First-principles data

At the PBEsol level, RbInSnBr6 [P312] shows a V/N of 38.3 Å3/atom.